First-principles data

formula, system, functional, remark, result
reaction Ni(CH3CH(CH2)CH3)(tmeda)Cl* + H* → Ni(tmeda)Cl* + CH3CH(CH3)CH3* on Al-terminated NiAl(100), tmeda: tetramethylethylenediamine, harmonic transition-state theory on r²SCAN+rVV10//rev-vdW-DF2, "the same calculation in rev-vdW-DF2 missed its lab check on barriers; a lower path, on which other bonds change too, may exist; the barrier may be far too high, as the path may not begin at the reactant's lowest pose; only an estimate, as no saddle converged", "log10 of the forward rate constant in site⁻¹ s⁻¹ at 200 °C and unit coverages 2.3; log10 of the forward rate constant in site⁻¹ s⁻¹ at 300 °C and unit coverages 4.2; log10 of the forward rate constant in site⁻¹ s⁻¹ at 400 °C and unit coverages 5.6; common logarithm of the rate constant of the back reaction in s⁻¹ per site, at 300 °C and unit coverages -19.4"
the reaction MoO2(acac)2* → MoO(acac)2* + O* on Mo(321) precovered with 7.8 O per nm², "1.67 nm² cell, acac: acetylacetonate", harmonic transition-state theory on RPBE//rev-vdW-DF2, "the barrier may be far too high, as the top wasn't joined to the reactant; no saddle, as the path falls straight to the products; may be too fast, as any rise to the separated fragments isn't counted", "log10 k_f(200 °C) in s⁻¹ -2.8; log10 k_f(300 °C) in s⁻¹ -0.5; log10 k_f(400 °C) in s⁻¹ 1.2; log10 of the reactive sticking coefficient at 300 °C, neglecting site blocking by the layer -14.2"
reaction Ti(cyclo[CCHCHCHCH])(CH3)2(Cp)* → Ti(CH3)2(Cp)* + cyclo[CCHCHCHCH]* on Si-terminated C49-TiSi2(021) (axes a < c < b), -, harmonic transition-state theory on rev-vdW-DF2, this method missed its lab check on barriers; DFT didn't follow the whole path, "log10 k_f(200 °C) in s⁻¹ 1.9; log10 k_f(300 °C) in s⁻¹ 3.9; log10 k_f(400 °C) in s⁻¹ 5.3; common logarithm of the rate constant of the back reaction in s⁻¹ per site, at 300 °C and unit coverages 1.8"
reaction cyclo[CH(SiI3)CHCHCHCH]* → cyclo[CH(SiI2)CHCHCHCH]* + I* on Mo/Si-terminated tetragonal MoSi2(110), -, harmonic transition-state theory on optB88-vdW//rev-vdW-DF2, the same calculation in rev-vdW-DF2 missed its lab check on barriers; an earlier saddle may be higher, "log10 k_f(200 °C) in s⁻¹ 9.0; log10 k_f(300 °C) in s⁻¹ 9.4; log10 k_f(400 °C) in s⁻¹ 9.8; common logarithm of the rate constant of the back reaction in s⁻¹ per site, at 300 °C and unit coverages -0.9; log10 of the reactive sticking coefficient at 300 °C 0.0"
the reaction WO2Cl2* → WOCl2* + O* on Si-terminated tetragonal WSi2(112) precovered with 18.5 W per nm², 1.24 nm² cell, harmonic transition-state theory on RPBE//rev-vdW-DF2, "the surface itself rearranges; an adsorbed state may be short-lived; it may split as it lands; the barrier may be too high, as the path starts above the reactants' lowest state; the layer is metastable; only an estimate, as no saddle converged; may be too fast, as any rise to the separated fragments isn't counted; further bonds break past the saddle", log10 k_f(200 °C) in s⁻¹ -0.1; log10 k_f(300 °C) in s⁻¹ 2.3; log10 k_f(400 °C) in s⁻¹ 3.9
reaction Hf(CH3O)(MeCp)2(CH3)(NH3)* → Hf(CH3O)(MeCp)2(CH3)(NH2)* + H* on Hf/N-terminated HfN(100), -, harmonic transition-state theory on rev-vdW-DF2, "this method missed its lab check on barriers; the barrier may be too low, as DFT didn't follow the whole path; the barrier may be far too high, as the path may not begin at the reactant's lowest pose", "log10 k_f(200 °C) in s⁻¹ -6.8; log10 k_f(300 °C) in s⁻¹ -3.3; log10 k_f(400 °C) in s⁻¹ -0.8; common logarithm of the rate constant of the back reaction in s⁻¹ per site, at 300 °C and unit coverages -5.4"
the reaction Rh(MeCp)(chd)* + O* → Rh(MeCp)* + cyclo[CH(O)CH2CH2CHCHCH]* on Rh(111), "chd: 1,3-cyclohexadiene", harmonic transition-state theory on rev-vdW-DF2, "this method missed its lab check on barriers; only an estimate, as no saddle converged; further bonds break past the saddle", "log10 of the forward rate constant in site⁻¹ s⁻¹ at 200 °C and unit coverages -7.5; log10 of the forward rate constant in site⁻¹ s⁻¹ at 300 °C and unit coverages -4.2; log10 of the forward rate constant in site⁻¹ s⁻¹ at 400 °C and unit coverages -1.9; common logarithm of the rate constant of the back reaction in s⁻¹ per site, at 300 °C and unit coverages -17.5"
reaction Ir(C2H4)2(acac)* → Ir(CH3C(O)CC(CH3)O)(C2H4)2* + H* on Ir(211) precovered with 4.4 Al per nm², "1.82 nm² cell, acac: acetylacetonate", harmonic transition-state theory on r²SCAN+rVV10//rev-vdW-DF2, "the same calculation in rev-vdW-DF2 missed its lab check on clean surfaces' barriers; an adsorbed state may be short-lived; the barrier may be far too high, as the path may not begin at the reactant's lowest pose; may be too fast, as any rise to the separated fragments isn't counted", log10 k_f(200 °C) in s⁻¹ 8.2; log10 k_f(300 °C) in s⁻¹ 9.2; log10 k_f(400 °C) in s⁻¹ 10.0
step RuCl2(CO)3* + O* → RuCl2(CO)2* + CO2* on Ru(0001) with a preadsorbed O coverage of 10.1 nm⁻², lateral cell area: 1.59 nm², harmonic transition-state theory on optB88-vdW//rev-vdW-DF2, "the same calculation in rev-vdW-DF2 missed its lab check on clean surfaces' barriers; the barrier may be too high, as the path starts above the reactants' lowest state; the barrier may be too low, as DFT didn't follow the whole path; a lower path may have been missed; DFT didn't follow the whole path; may be too fast, as any rise to the separated fragments isn't counted", log10 of the forward rate constant in site⁻¹ s⁻¹ at 200 °C and unit coverages -9.0; log10 of the forward rate constant in site⁻¹ s⁻¹ at 300 °C and unit coverages -5.1; log10 of the forward rate constant in site⁻¹ s⁻¹ at 400 °C and unit coverages -2.3
reaction Cu(CH3C(O)CHC(CH2)O)(P(CH3)3)* → Cu(P(CH3)3)* + CH3C(O)CHC(CH2)O* on Al/Cu-terminated θ-CuAl2(101), -, harmonic transition-state theory on rev-vdW-DF2, this method missed its lab check on barriers; the saddle has no imaginary mode on a rigid slab; DFT didn't follow the whole path; an earlier saddle may be higher, "log10 k_f(200 °C) in s⁻¹ 8.6; log10 k_f(300 °C) in s⁻¹ 9.5; log10 k_f(400 °C) in s⁻¹ 10.0; common logarithm of the rate constant of the back reaction in s⁻¹ per site, at 300 °C and unit coverages 2.5"
"CCHCHCC(a) → CCHCHC(a) + C(a), RuAl(110), Al/Ru termination", -, harmonic transition-state theory on RPBE//rev-vdW-DF2, -, "log10 k_f(200 °C) in s⁻¹ -0.3; log10 k_f(300 °C) in s⁻¹ 2.0; log10 k_f(400 °C) in s⁻¹ 3.7; common logarithm of the rate constant of the back reaction in s⁻¹ per site, at 300 °C and unit coverages -0.3"